Simulation summary

Task: estimate the r2SCAN+rVV10 result for a shorted capacitor of polar (Pca21) Hf0.5Zr0.5O2 (001) between Mo(110) electrodes (8 cation planes thick, ordered alloy, bcc Mo strained to fit the film, abrupt single-domain model, polarization counted from cubic fluorite, with Ti in place of the metal of the electrode's first plane at its top interface) (remark: not checked against measurements; a band edge is near the Fermi level in r2SCAN+rVV10, so carriers may spill into the film; electrons in the film probably pin an interface's barrier).
Answer: average electron barrier of the two contacts, poled up minus poled down -0.46 eV

Q: What does RPBE//rev-vdW-DF2 give for the reaction Ru(dmbd)(CO)3(g) + Al(CH3)3(g) → RuAl(s) + 9/4 CHCCCH(g) + 3 CO(g) + 29/4 H2(g) (dmbd: 2,3-dimethylbutadiene) (remark: this method missed its lab check, putting depositions too far uphill)?
A: The reaction energy (electronic) is 12.87 eV, the ΔG at 200 °C with each gas at 1 bar is 4.62 eV, the ΔG at 300 °C with each gas at 1 bar is 3.25 eV and the ΔG at 400 °C with each gas at 1 bar is 1.86 eV.

Q: What does RPBE//r2SCAN+rVV10 give for the etch step (*Ge)2(*GeH)Ge(CH3) + HF(g) → (*Ge)2GeF(CH3) + *GeH2 (HF breaking the Ge-Ge dimer bond) on dimerized Ge(100)-(2×1) with one terminal Ge-H bond per dimer atom (1.28 nm² supercell) (remark: not checked against measurements)?
A: The adsorption energy E_ads before reaction (negative = exothermic) is -0.01 eV and the product energy relative to the separated reactants is 0.11 eV.

Task: estimate the ωB97M-V/C-PCM//B3LYP-D4 result for the Mo–N hydrolysis step in wet etching of surface-oxidized molybdenum nitride by pure water (MoO₂(OH)-NHMoO₂OH cluster) (neat H₂O, hydrolytic route, 3 added explicit H₂O) (remark: this method missed its lab check; the change with temperature is unreliable; the metal has fewer neighbors than in many solids, so may react far more easily than its film; the metal may hold too few waters; ωB97M-V's barriers on metals are below measured ones; forms with a further bridge, which can be much lower, were left out).
Answer: log10 of the Eyring rate constant per bond (s⁻¹) in pure water at 80 °C 8.4 and log10 of the Eyring rate constant per bond (s⁻¹) in pure water at 160 °C 9.2